Computed values

hybrid DFT (HSE06) gives Na3LiU2S6 (C2/m) a calculated band gap of 2.4 eV. DFT (r2SCAN) predicts that Mo2Pd6Pt (C2/m) has a reflectance (450 nm) of 68 %, a reflectance (550 nm) of 67 %, a reflectance (633 nm) of 66 % and a reflectance (650 nm) of 66 %. hybrid DFT (HSE06) predicts that Rb2Co2PtS4 (Fmmm) has a calculated least direct gap of 2.17 eV and a calculated band gap with spin-orbit coupling of 2.08 eV. r2SCAN shifted to the HSE06 gap predicts that CaEu2(BO3)2 (C2/m) has a refractive index at long wavelengths of 1.90, an electronic permittivity of 3.60, a refractive index at 589 nm of 2.04, a birefringence at long wavelengths of 0.125, a birefringence at 589 nm of 0.177 and an onset of direct absorption at 1 per μm of 2.30 eV.